First-principles data

AM05 run on Ca4SiGeO8 (Cmmm, no. 65) (remark: doubtful: it includes the strain energy of another functional's geometry) finished: ΔH_f = -2.69 eV/atom
SCAN run on beta-OsP4 (remark: doubtful: it includes the strain energy of another functional's geometry) finished: ΔH_f = -0.46 eV/atom
MS1 run on MgSc2Fe (P4/mmm, no. 123) (remark: doubtful: it includes the strain energy of another functional's geometry) finished: ΔH_f = -0.15 eV/atom
mBEEF run on TiRu4Ge3 (Pmmm, no. 47) finished: ΔH_f = -0.55 eV/atom
rMS-RPBEl run on Zr4RuRh (P4/mmm) (remark: doubtful: it includes the strain energy of another functional's geometry) finished: ΔH_f = -0.51 eV/atom
r²SCAN run on Sc6In2O (Fm-3m, no. 225) finished: ΔH_f = -1.05 eV/atom
GGA-PBEsol run on Hf3Sc3Au8 (Amm2, no. 38) finished: ΔH_f = -0.65 eV/atom
HSE run on TiWN (I41md, no. 109) (remark: doubtful: it includes the strain energy of another functional's geometry) finished: ΔH_f = -0.77 eV/atom
r²SCAN run on SrIrNiSb2 (P4/nmm) finished: ΔH_f = -0.59 eV/atom
r2SCAN+D3(BJ)-ATM run on Zn6S5Te (C2, no. 5) finished: ΔH_f = -0.92 eV/atom
r2SCAN+rVV10 run on ScCr3W2 (Cm, no. 8) finished: ΔH_f = 0.39 eV/atom
r²SCAN run on Rb2NbCl4Br2 (I4/mmm, no. 139) finished: ΔH_f = -1.80 eV/atom
GGA-PBEsol run on Mg2HgS3 (Fdd2, no. 43) finished: ΔH_f = -1.01 eV/atom
r²SCAN run on Cd3Hg2Te5 (Imm2, no. 44) finished: ΔH_f = -0.42 eV/atom
HSE run on TaRuSi (P21/m, no. 11) (remark: doubtful: it includes the strain energy of another functional's geometry) finished: ΔH_f = -0.79 eV/atom
GGA-PBEsol run on Ti3VPd8 (C2/m) (remark: doubtful: it relaxed to a cell whose proportions differ from the given one's by over 8%) finished: ΔH_f = -0.56 eV/atom